We ran AM05 on monoclinic AuPt$_5$ in C2/m, no. 12 (at 16 GPa) and found that its average DOS within approximately ±0.2 eV of the Fermi level is 1.425 states/eV per atom.
We ran r2SCAN meta-GGA on La2Y4Li5Cd in I4/mmm and found that its volumetric mass density is 3.967 g cm⁻³, its avg. NN distance r$_{NN}$ is 3.262 Å, its a-axis length is 5.290 Å, its lattice constant c is 23.35 Å and its average nearest-neighbor distance at the 8-coordinate Cd site is 3.229 Å.
When tetragonal Ag$_2$GaInS$_4$ in I$\bar{4}$2m, no. 121 is calculated with PBE0, the calculated E$_g$ is 2.20 eV.
We ran r2SCAN meta-GGA on Cs2PuO2F4 in C2/m and found that its largest local magnetic moment (spin contribution) is 2.251 μB.
We ran HSE06 hybrid DFT on Mg2CuAlS4 in I-42m and found that its enthalpy of formation is -1.25 eV atom⁻¹.
We ran r2SCAN meta-GGA on monoclinic CdCu$_2$Se$_2$SiTe$_2$ in C2, no. 5 (-2% uniaxial strain along [001]) and found that its cell volume per atom is 25.0 A^3/atom.
When cubic LaMn$_2$ in Fd$\bar{3}$m, no. 227 is calculated with DFT-LDA (remark: not the ground state; doubtful), the elastic constant C$_{11}$ is 151.9 GPa, the elastic constant C$_{12}$ is 102.9 GPa and the elastic constant C$_{44}$ is -8.22 GPa.
When AgInAl2O4 in P-6m2 is calculated with r2SCAN meta-GGA (remark: doubtful: the gap is so narrow that the bands may be crossed or inverted), the calculated E$_g$ is 0.06 eV.